First-principles data

tantalum metal (space group Im-3m), hop of a single Ti impurity into an adjacent Ta vacancy, 2.86 Å jump with fractional vector 0.5, 0.5, 0.5 by r2SCAN meta-GGA (remark: not checked against measurements) → energy barrier 0.60 eV